Computed values

formula & method & closest Ca-N separation between the central atom and its ligands [Å] & r_max(Ca–N), central atom to ligand [Å] & intrinsic atomic orbital charge on the central Ca [e] & Bader charge of the central Ca atom [e] & M···M distance (M = central atom) [Å] \\
\hline
gaseous [Ca(NEt2)2]2 & PBE0-D3(BJ) & 2.225 & 2.538 & 1.75 & 1.55 & 2.986 \\